When a vacancy of O in hexagonal La2O3 [P-3m1] (charge -1, spin 1/2, on the O site with 6 La at a mean 2.73 Å, about C3v symmetry, nucleus: La with 6 O at 2.34 to 2.73 Å, 6.13 Å from the atom with the most spin, mean of 3 alike) is calculated with DD-PBE0 on HSE06 geometries (remark: hardly checked against measurements for such a metal; this charge is never the stable one; the defect's images may have set the spin's place; the orbital term is left out, and may be large; the isotropic part lacks core polarization), the isotropic hyperfine constant a_iso of ¹³⁹La is -6.96 MHz and the ¹³⁹La dipolar hyperfine term A_dip (A∥ = A_iso + 2A_dip) is -0.70 MHz.
When the reaction SiCl3F* → SiCl3* + F* on Co/Si-terminated CoSi(100) is calculated with RPBE//rev-vdW-DF2 (remark: DFT didn't follow the whole path), the E_TS relative to the gas-phase reactant is 0.75 eV.
We ran r2SCAN on In migration by the vacancy mechanism in CuAl2 [I4/mcm] (on Al's site, paired with a vacancy of Al) (remark: not checked against measurements) and found that its solute–vacancy binding energy (positive = attractive) is 0.36 eV.
We ran rev-vdW-DF2 on r²SCAN+rVV10 geometries on single Na atom on free-standing ML 1H-WS₂ with a pair of nearest-neighbour vacant S columns (remark: the same calculation in r2SCAN+rVV10 missed its lab check) and found that its E_ads at the most favorable site, referenced to the isolated atom, positive for binding is 2.25 eV, its relative energy of the permeation transition state (reference: isolated atom) is 2.67 eV, its relative energy of the deepest site (zero: adatom on pristine sheet) is -1.49 eV and its transition-state energy for passing through the sheet, relative to an adatom on the pristine sheet is 3.42 eV.
When CH₃C(C)O* → CH₂C(C)O* + H* on Mo(110) is calculated with harmonic transition-state theory on r²SCAN+rVV10//rev-vdW-DF2 (remark: the same calculation in rev-vdW-DF2 missed its lab check on barriers), the log10 of the forward rate constant in s⁻¹ at 200 °C is 8.1, the log10 of the forward rate constant in s⁻¹ at 300 °C is 8.9, the log10 of the forward rate constant in s⁻¹ at 400 °C is 9.4 and the 300 °C reverse rate constant per site at unit coverages, log10(k/s⁻¹) is 5.6.
When IrH(PF₃)₂ on Al/Ir-terminated IrAl(110) is calculated with RPBE//rev-vdW-DF2 (remark: the same calculation in rev-vdW-DF2 missed its lab check), the energy of formation from Ir(s), HF(g), PH₃(g) and H₂(g) is -3.93 eV.
When an O atom (bonded to 2 In and 1 Ga; 3.06 Å from the defect) at interstitial H (charge -1; as a hydroxyl; nearest metals In at 2.6 Å, Ga at 2.7 Å, In at 2.7 Å, In at 2.7 Å and In at 2.8 Å) in amorphous In-Ga-Zn oxide (In:Ga:Zn = 10:1:1) is calculated with r2SCAN (remark: such values missed their lab check; a learned potential made the glass; it may ionize in a larger cell; metals trap two of the electrons, and in HSE06 such forms are almost never as stable as charge +1), the ¹⁷O quadrupole coupling constant (C_Q) is -3.53 MHz and the electric field gradient asymmetry parameter is 0.72.
When the gas-phase reaction Zr(N(CH3)2)3Cp → Zr(N(CH3)2)2Cp + N(CH3)2 is calculated with PBE0-D3(BJ) (remark: not checked against measurements), the molar enthalpy of reaction at 298 K is 331.9 kJ/mol and the reaction entropy at 298 K and 1 bar is 197 J/(mol K).
We ran r2SCAN on a Zn atom (bonded to 4 O; 2.65 Å from the defect) at interstitial H (charge -1; as a hydroxyl; nearest metals Ga at 2.4 Å, Zn at 2.6 Å, In at 2.7 Å, In at 2.7 Å and Zn at 3.0 Å) in non-crystalline In–Ga–Zn oxide with [In]:[Ga]:[Zn] = 1:3:6 (remark: such values missed their lab check; a learned potential made the glass; metals trap two of the electrons, and in HSE06 such forms are almost never as stable as charge +1) and found that its C_Q (e²qQ/h) of ⁶⁷Zn is -13.3 MHz and its electric field gradient asymmetry parameter is 0.65.
We ran rev-vdW-DF2//r²SCAN+rVV10 on TiCl4 adsorbed on clean Ru(0001) (supercell area of 1.01 nm²) (remark: this method missed its lab check on desorption) and found that its E_ads of the molecule (negative = bound) is -2.96 eV.
We ran r²SCAN + Boltzmann transport on Al-terminated θ-CuAl2(110) under a thin melt-quenched Si3N4 layer (layer of 47 atoms per nm², mean of 2 samples, cut with its top layer 1.35 Å above the next (Al) layer, termination variant 1, 163 Å² surface cell) (remark: this method missed its lab check on pure metals; a learned potential made the layer) and found that its 1 − p, with p the Fuchs specularity parameter (0 for specular reflection) is 0.754, its resistivity size-effect coefficient per surface, Δρ × t, thick-film limit, average over current directions is 9.87 μΩ cm nm, its one surface's contribution to (ρ − ρ_0)d in a thick film with current along [001] is 9.21 μΩ cm nm and its one surface's contribution to (ρ − ρ_0)d in a thick film with current along [1-10] is 10.54 μΩ cm nm.
We ran r²SCAN+rVV10 on rescaled r²SCAN geometries on the point defect Cᵢ in cubic Ni₃Al [Pm-3m] (lowest-energy site, C coordinated by 6 Ni, relative to C in diamond) (remark: not checked against measurements; run without spin, though r2SCAN would give the crystal moments) and found that its E_sol (no ZPE) is -0.36 eV.